Computed values

Calculations on the gas-phase silylation Rh(Me-amd)(CO)2 + SiH4 → Rh(SiH3)(CO)2 + HMe-amd (HMe-amd: N,N'-dimethylacetamidine, Me-amd: N,N'-dimethylacetamidinate) with ωB97X-D3(BJ) yield a S(products) − S(reactants) at 298 K and 1 bar of 55.8 J/(mol K) and a ΔZPVE from reactants to products of 8.8 kJ mol⁻¹.